{"formula": "PtVTi2C", "sg": "P4/mmm", "xc": "DFT (r2SCAN)", "field gradient Vzz (Ti) [×10²¹ V/m²]": -10.0, "field gradient's asymmetry (Ti)": 0.07, "quadrupole coupling size (Ti) [MHz]": 59.9, "highest NQR line (Ti) [MHz]": 12.8, "field gradient Vzz (V) [×10²¹ V/m²]": -11.3, "field gradient's asymmetry (V)": 0.00}
{"formula": "Pt2ZnRb2O6", "sg": "C2/m", "xc": "DFT (r2SCAN)", "field gradient Vzz (Rb) [×10²¹ V/m²]": -11.4, "field gradient's asymmetry (Rb)": 0.05, "quadrupole coupling size (Rb) [MHz]": 36.9, "highest NQR line (Rb) [MHz]": 18.5, "field gradient Vzz (Zn) [×10²¹ V/m²]": 5.11, "field gradient's asymmetry (Zn)": 0.10}
{"formula": "AgRh2Ca3", "sg": "P4/mmm", "xc": "DFT (r2SCAN)", "field gradient Vzz (Rh) [×10²¹ V/m²]": 2.85, "field gradient's asymmetry (Rh)": 0.00}
{"formula": "C8H6CdCl2N4", "sg": "Cmcm", "xc": "r²SCAN+rVV10", "field gradient Vzz (Cd) [×10²¹ V/m²]": -5.59, "field gradient's asymmetry (Cd)": 0.07, "field gradient Vzz (Cl) [×10²¹ V/m²]": -7.29, "field gradient's asymmetry (Cl)": 0.25, "quadrupole coupling size (Cl) [MHz]": 14.4, "highest NQR line (Cl) [MHz]": 7.27}
{"formula": "C15H20Cl2SiZr", "sg": "P-1", "xc": "r²SCAN+rVV10", "field gradient Vzz (Zr) [×10²¹ V/m²]": 3.18, "field gradient's asymmetry (Zr)": 0.38, "quadrupole coupling size (Zr) [MHz]": 13.5, "highest NQR line (Zr) [MHz]": 3.95, "field gradient Vzz (Si) [×10²¹ V/m²]": 2.74, "field gradient's asymmetry (Si)": 0.77}
{"formula": "PdHf5Sb3", "sg": "P63/mcm", "xc": "DFT (r2SCAN)", "field gradient Vzz (Pd) [×10²¹ V/m²]": -0.07, "field gradient's asymmetry (Pd)": 0.00, "quadrupole coupling size (Pd) [MHz]": 1.19, "highest NQR line (Pd) [MHz]": 0.357, "field gradient Vzz (Sb) [×10²¹ V/m²]": -1.79, "field gradient's asymmetry (Sb)": 0.46}
{"formula": "FeLa3SiS7", "sg": "P63", "xc": "DFT (r2SCAN)", "field gradient Vzz (Si) [×10²¹ V/m²]": -0.81, "field gradient's asymmetry (Si)": 0.00}
{"formula": "InPd2Ce", "sg": "P63/mmc", "xc": "DFT (r2SCAN)", "field gradient Vzz (Pd) [×10²¹ V/m²]": 3.00, "field gradient's asymmetry (Pd)": 0.03, "quadrupole coupling size (Pd) [MHz]": 47.9, "highest NQR line (Pd) [MHz]": 14.4, "field gradient Vzz (In) [×10²¹ V/m²]": 18.2, "field gradient's asymmetry (In)": 0.00}
{"formula": "CuPtPdMg3Y3", "sg": "P-6", "xc": "DFT (r2SCAN)", "field gradient Vzz (Pd) [×10²¹ V/m²]": 7.74, "field gradient's asymmetry (Pd)": 0.00, "quadrupole coupling size (Pd) [MHz]": 124, "highest NQR line (Pd) [MHz]": 37.1, "field gradient Vzz (Cu) [×10²¹ V/m²]": 0.56, "field gradient's asymmetry (Cu)": 0.00}
{"formula": "TiCs2I2Cl4", "sg": "I4/mmm", "xc": "r²SCAN+rVV10", "field gradient Vzz (Cl) [×10²¹ V/m²]": 7.17, "field gradient's asymmetry (Cl)": 0.05, "quadrupole coupling size (Cl) [MHz]": 14.2, "highest NQR line (Cl) [MHz]": 7.08}
{"formula": "Al5IrNiLa", "sg": "Imm2", "xc": "DFT (r2SCAN)", "field gradient Vzz (La) [×10²¹ V/m²]": 15.4, "field gradient's asymmetry (La)": 0.17, "quadrupole coupling size (La) [MHz]": 76.7, "highest NQR line (La) [MHz]": 16.4, "field gradient Vzz (Ni) [×10²¹ V/m²]": -1.78, "field gradient's asymmetry (Ni)": 0.96}
{"formula": "AlGa3Ag", "sg": "P63mc", "xc": "DFT (r2SCAN)", "field gradient Vzz (Ag) [×10²¹ V/m²]": 1.40, "field gradient's asymmetry (Ag)": 0.00, "field gradient Vzz (Al) [×10²¹ V/m²]": -0.03}